Simulation summary

amorphous InGaZnO4 of low density (5.53 g/cm³), O atom (bonded to 1 Ga and 2 Zn; 2.67 Å from the defect) at an O vacancy with one H 2.7 Å away (charge -1; as H on metal; the missing O was bonded to 2 In and 1 Zn; the metals nearest to the vacant site are Zn at 1.7 Å, In at 1.7 Å, In at 2.3 Å, Zn at 3.2 Å and In at 3.3 Å) by r2SCAN meta-GGA (remark: not checked against measurements; a learned potential made the glass; metals trap two of the electrons, and in HSE06 such forms are almost never as stable as charge +1; without the cell's charged background, about 0.2 eV higher per unit of positive charge; with the core hole its sign may differ) → initial-state O 1s core-level binding energy shift relative to the O average in the defect-free film -0.10 eV, change in the atom's initial-state O 1s binding energy on introducing the defect -0.15 eV
amorphous In-Ga oxide (In:Ga = 1:1), O atom (bonded to 1 In and 2 Ga; 2.36 Å from the defect) at an O vacancy (charge +2; the missing O was bonded to 1 In and 2 Ga; nearest metals Ga at 1.9 Å, Ga at 2.1 Å, In at 2.4 Å, In at 3.4 Å and In at 3.6 Å) by r2SCAN meta-GGA (remark: not checked against measurements; a learned potential made the glass; without the cell's charged background, about 0.2 eV higher per unit of positive charge; with the core hole its sign may differ) → initial-state O 1s core-level binding energy shift relative to the O average in the defect-free film 0.56 eV, change in the atom's initial-state O 1s binding energy on introducing the defect 0.24 eV
amorphous In-Ga-Zn oxide (In:Ga:Zn = 3:2:1), O atom (bonded to 2 In and 1 Ga; to 2 In and 2 Ga without the defect; 2.90 Å from the defect) at interstitial H (charge -1; as a hydroxyl; nearest metals Zn at 2.2 Å, Zn at 2.4 Å, Zn at 2.5 Å, In at 3.0 Å and In at 3.1 Å) by r2SCAN meta-GGA (remark: not checked against measurements; a learned potential made the glass; the structure isn't a minimum in HSE06; it may ionize in a larger cell; metals trap two of the electrons, and in HSE06 such forms are almost never as stable as charge +1; without the cell's charged background, about 0.2 eV higher per unit of positive charge; with the core hole its sign may differ) → initial-state O 1s core-level binding energy shift relative to the O average in the defect-free film -0.22 eV, change in the atom's initial-state O 1s binding energy on introducing the defect -0.36 eV
amorphous In-Ga-Zn-O (In:Ga:Zn = 4:1:1), O atom (bonded to 3 In; to 3 In and 1 Zn without the defect; 2.28 Å from the defect) at an O vacancy (charge +2; the missing O was bonded to 3 In; nearest metals In at 2.3 Å, In at 2.4 Å, In at 2.8 Å, In at 3.6 Å and In at 3.6 Å) by r2SCAN meta-GGA (remark: not checked against measurements; a learned potential made the glass; includes a lasting rearrangement of the glass; without the cell's charged background, about 0.2 eV higher per unit of positive charge; with the core hole its sign may differ) → initial-state O 1s core-level binding energy shift relative to the O average in the defect-free film -0.13 eV, change in the atom's initial-state O 1s binding energy on introducing the defect 0.34 eV
non-crystalline Ga-Zn oxide of metal composition Ga:Zn = 5:1, O atom (bonded to 2 Ga and 1 Zn; 2.42 Å from the defect) at interstitial H (charge +1; as a hydroxyl; nearest metals Ga at 2.5 Å, Ga at 2.5 Å, Ga at 2.8 Å, Zn at 3.1 Å and Zn at 3.3 Å) by r2SCAN meta-GGA (remark: not checked against measurements; a learned potential made the glass; without the cell's charged background, about 0.2 eV higher per unit of positive charge; with the core hole its sign may differ) → initial-state O 1s core-level binding energy shift relative to the O average in the defect-free film -0.23 eV, change in the atom's initial-state O 1s binding energy on introducing the defect 0.17 eV
non-crystalline In-Zn oxide of metal composition In:Zn = 5:1, O atom (bonded to 4 In; 3.02 Å from the defect) at an O vacancy (charge +2; the missing O was bonded to 2 In and 1 Zn; nearest metals Zn at 2.3 Å, In at 2.5 Å, In at 2.9 Å, Zn at 3.2 Å and In at 3.2 Å) by r2SCAN meta-GGA (remark: not checked against measurements; a learned potential made the glass; without the cell's charged background, about 0.2 eV higher per unit of positive charge; with the core hole its sign may differ) → initial-state O 1s core-level binding energy shift relative to the O average in the defect-free film 0.68 eV, change in the atom's initial-state O 1s binding energy on introducing the defect 0.11 eV
Ga<sub>2</sub>O<sub>3</sub> in the amorphous phase, O atom (bonded to 3 Ga; 3.43 Å from the defect) at interstitial H (charge -1; as H on metal; nearest metals Ga at 1.5 Å, Ga at 2.5 Å, Ga at 2.8 Å, Ga at 3.2 Å and Ga at 3.4 Å) by r2SCAN meta-GGA (remark: not checked against measurements; a learned potential made the glass; usually not the lowest form at this charge; without the cell's charged background, about 0.2 eV higher per unit of positive charge; with the core hole its sign may differ) → initial-state O 1s core-level binding energy shift relative to the O average in the defect-free film 0.02 eV, change in the atom's initial-state O 1s binding energy on introducing the defect -0.01 eV
non-crystalline Ga-Zn oxide of metal composition Ga:Zn = 1:2, O atom (bonded to 2 Ga and 1 Zn; 1.85 Å from the defect) at interstitial H (charge +1; as a hydroxyl; nearest metals Zn at 2.4 Å, Zn at 2.5 Å, Ga at 2.6 Å, Zn at 2.7 Å and Ga at 3.4 Å) by r2SCAN meta-GGA (remark: not checked against measurements; a learned potential made the glass; includes a lasting rearrangement of the glass; without the cell's charged background, about 0.2 eV higher per unit of positive charge; with the core hole its sign may differ) → initial-state O 1s core-level binding energy shift relative to the O average in the defect-free film 0.17 eV, change in the atom's initial-state O 1s binding energy on introducing the defect 0.19 eV
amorphous In-Ga-Zn oxide (In:Ga:Zn = 1:3:6), O atom (bonded to 1 In and 3 Zn; 2.87 Å from the defect) at an O vacancy (charge +2; the missing O was bonded to 2 Ga and 1 Zn; nearest metals Ga at 2.0 Å, Zn at 2.5 Å, Zn at 3.1 Å, Ga at 3.2 Å and Zn at 3.4 Å) by r2SCAN meta-GGA (remark: not checked against measurements; a learned potential made the glass; includes a lasting rearrangement of the glass; without the cell's charged background, about 0.2 eV higher per unit of positive charge; with the core hole its sign may differ) → initial-state O 1s core-level binding energy shift relative to the O average in the defect-free film 0.01 eV, change in the atom's initial-state O 1s binding energy on introducing the defect 0.31 eV
amorphous In-Ga-Zn-O (In:Ga:Zn = 3:1:1), O atom (bonded to 2 In and 2 Zn; 3.68 Å from the defect) at interstitial H (charge +1; as a hydroxyl; nearest metals Zn at 2.3 Å, In at 2.6 Å, In at 2.6 Å, In at 2.6 Å and In at 3.0 Å) by r2SCAN meta-GGA (remark: not checked against measurements; a learned potential made the glass; the structure isn't a minimum in HSE06; includes a lasting rearrangement of the glass; without the cell's charged background, about 0.2 eV higher per unit of positive charge; with the core hole its sign may differ) → initial-state O 1s core-level binding energy shift relative to the O average in the defect-free film 0.35 eV, change in the atom's initial-state O 1s binding energy on introducing the defect 0.00 eV
amorphous In-Ga-Zn-O (In:Ga:Zn = 2:1:3), O atom (neighbours Zn at 1.94 Å (which has 5 O), In at 1.98 Å (6 O), In at 2.03 Å (6 O); 2.8 Å from the defect) at interstitial H (charge -1; as H on metal; nearest metals Ga at 1.6 Å, Zn at 1.9 Å, Zn at 3.1 Å, In at 3.2 Å and In at 3.3 Å) by r2SCAN meta-GGA (remark: not checked against measurements; a learned potential made the glass; usually not the lowest form at this charge; includes a lasting rearrangement of the glass; without the cell's charged background, about 0.2 eV higher per unit of positive charge; with the core hole its sign may differ) → initial-state O 1s core-level binding energy shift relative to the O average in the defect-free film -0.75 eV, change in the atom's initial-state O 1s binding energy on introducing the defect -1.16 eV
amorphous In-Ga oxide (In:Ga = 1:5), O atom (bonded to 3 Ga; 2.87 Å from the defect) at an O vacancy (charge 0; the missing O was bonded to 3 Ga; nearest metals Ga at 1.5 Å, Ga at 1.5 Å, Ga at 3.4 Å, Ga at 3.7 Å and Ga at 3.7 Å) by r2SCAN meta-GGA (remark: not checked against measurements; a learned potential made the glass; includes a lasting rearrangement of the glass; with the core hole its sign may differ) → initial-state O 1s core-level binding energy shift relative to the O average in the defect-free film 0.03 eV, change in the atom's initial-state O 1s binding energy on introducing the defect -0.12 eV
non-crystalline In-Ga oxide of metal composition In:Ga = 2:1, O atom (bonded to 3 In and 1 Ga; to 2 In and 1 Ga without the defect; 2.42 Å from the defect) at interstitial H (charge -1; as H on metal; nearest metals In at 1.9 Å, In at 1.9 Å, Ga at 2.3 Å, In at 3.2 Å and Ga at 3.3 Å) by r2SCAN meta-GGA (remark: not checked against measurements; a learned potential made the glass; usually not the lowest form at this charge; without the cell's charged background, about 0.2 eV higher per unit of positive charge; with the core hole its sign may differ) → initial-state O 1s core-level binding energy shift relative to the O average in the defect-free film 0.67 eV, change in the atom's initial-state O 1s binding energy on introducing the defect 0.23 eV
non-crystalline In-Ga oxide of metal composition In:Ga = 3:1, O atom (bonded to 2 In and 2 Ga; 3.87 Å from the defect) at interstitial H (charge +1; as a hydroxyl; nearest metals Ga at 2.2 Å, In at 2.6 Å, In at 3.0 Å, Ga at 3.1 Å and In at 3.2 Å) by r2SCAN meta-GGA (remark: not checked against measurements; a learned potential made the glass; without the cell's charged background, about 0.2 eV higher per unit of positive charge; with the core hole its sign may differ) → initial-state O 1s core-level binding energy shift relative to the O average in the defect-free film 0.06 eV, change in the atom's initial-state O 1s binding energy on introducing the defect 0.28 eV
amorphous In-Ga-Zn-O (In:Ga:Zn = 1:1:2), O atom (neighbours Zn at 1.90 Å (which has 3 O), Ga at 1.90 Å (4 O), Zn at 2.02 Å (4 O); 3.12 Å from the defect) at an O vacancy with one H 3.7 Å away (charge -1; as H on metal; the missing O was bonded to 2 Ga and 1 Zn; the metals nearest to the vacant site are Zn at 1.4 Å, In at 1.9 Å, Zn at 2.3 Å, Ga at 3.0 Å and Zn at 3.3 Å) by r2SCAN meta-GGA (remark: not checked against measurements; a learned potential made the glass; metals trap two of the electrons, and in HSE06 such forms are almost never as stable as charge +1; without the cell's charged background, about 0.2 eV higher per unit of positive charge; with the core hole its sign may differ) → initial-state O 1s core-level binding energy shift relative to the O average in the defect-free film 0.13 eV, change in the atom's initial-state O 1s binding energy on introducing the defect 0.65 eV
non-crystalline In-Ga oxide of metal composition In:Ga = 1:2, O atom (bonded to 2 In and 1 Ga; 2.94 Å from the defect) at interstitial H (charge -1; as a hydroxyl; nearest metals Ga at 2.4 Å, Ga at 2.5 Å, Ga at 2.6 Å, Ga at 2.6 Å and In at 2.8 Å) by r2SCAN meta-GGA (remark: not checked against measurements; a learned potential made the glass; metals trap two of the electrons, and in HSE06 such forms are almost never as stable as charge +1; includes a lasting rearrangement of the glass; without the cell's charged background, about 0.2 eV higher per unit of positive charge; with the core hole its sign may differ) → initial-state O 1s core-level binding energy shift relative to the O average in the defect-free film -0.18 eV, change in the atom's initial-state O 1s binding energy on introducing the defect -0.13 eV